Computed values

Task: estimate the PBEsol result for CaMgAg4In2 (C2/m).
Answer: a-axis lattice constant 8.349 Å, unit cell dimension b 4.734 Å, lattice parameter c 8.475 Å, theoretical density 7.659 g/cm^3, ⟨dNN⟩ 2.843 Å and average distance from Ag to its 11 nearest neighbors 3.045 Å